- cubic gallium arsenide, complex of a Ga-on-As antisite defect and a Te substitutional on As, charge 0, spin 1/2, about Cs symmetry, nucleus: As with 4 Ga at 2.45 to 2.46 Å, 4.1 Å from the atom with the most spin, mean of 2 alike: PBEsol on HSE06 geometries (remark: the isotropic part lacks core polarization; in a test radical the isotropic part was over 25% off the all-electron value) isotropic ⁷⁵As hyperfine coupling a 20.9 MHz, axial ⁷⁵As hyperfine coupling b (A∥ = a + 2b) 13.0 MHz